First-principles data

* MgGePAs [I212121]: DFT (PBEsol) transverse speed of sound in a polycrystal 2.755 km/s, elastic Debye temperature 321.4 K
* PtSSe, iodine dopant on a selenium site in a sheet, site fraction 1/12: HSE06 hybrid DFT (remark: doubtful: a missing or small moment may come from starting with too little spin, or none) substitution energy 1.69 eV
* Ti3Ir2NiIn2Al [Amm2], (010) surface, 19.0 Å film: PET-OMat-S (machine-learned potential) surface energy 1.55 J/m2
* Ni6GaAl5 [Cmmm], neutral aluminum vacancy (site 2 of 3), 36-atom simulation cell, with respect to the elemental phases: PET-OMat-S (machine-learned potential) defect formation energy 2.32 eV
* CuI3 [P-1], neutral copper vacancy, supercell size: 32 atoms: r2SCAN meta-GGA mean outward shift of the defect site's first shell of neighbours -0.019 Å, largest shift of a host atom 0.458 Å
* TaSn2Pt2Se10 [P-3m1], neutral Sn-on-Pt antisite, 45-atom cell: MS1 density of states within about 0.4 eV of the Fermi level 0.183 states/eV per atom
* Ca3Pt4Ga2 [C2/m], (001) slab, 16.9 Å thick film: DFT (PBEsol) work function 3.01 eV
* K2TlAsCl6 [R3], rubidium dopant on a potassium site (site 1 of 2), site fraction 1/6: DD-RSH-CAM calculated widest gap near the Fermi level 3.678 eV, calculated gap between filled and empty levels 3.678 eV
* Sn2Si5C6Ge [P1], neutral Ge interstitial, 28-atom cell: N12 density of states within about 0.4 eV of the Fermi level 0.134 states/eV per atom
* Ti2NbSi2 [P4/mbm], zirconium dopant on a titanium site, site fraction 1/12: HSE06 hybrid DFT density of states within about 0.4 eV of the Fermi level 0.379 states/eV per atom
* GdGa2 [P6/mmm], (11-20) slab, 8.4 Å thick film: r2SCAN meta-GGA work function 4.31 eV
* MgAgCl3 [R-3], neutral chlorine vacancy, 40-atom simulation cell, with respect to the elemental phases: HSE06 hybrid DFT (remark: doubtful: it includes the strain energy of another functional's geometry) defect formation energy 3.36 eV
* V3Co [Pm-3n]: r2SCAN meta-GGA lattice constant a 4.620 Å, density 7.131 g/cm³, mean distance to the nearest neighbour 2.378 Å, mean distance from Co to its 12 nearest neighbours 2.583 Å; vs expt.: a = 4.68 Å (A15)
* V7Co [Im-3m], Mo substituting for V (next to 8 V), 1 in 28: optB88-vdW density of states within about 0.4 eV of the Fermi level 1.292 states/eV per atom
* Ta6Al7 [R-3m], (10-11) surface, 4.4 Å film: HSE06 hybrid DFT (remark: doubtful: it includes the strain energy of another functional's geometry) surface energy 2.22 J/m2
* SrCa2Ga2 [I4/mmm], (100) slab, 9.7 Å thick film: vdW-DF (remark: doubtful: it includes the strain energy of another functional's geometry) surface energy 0.68 J/m2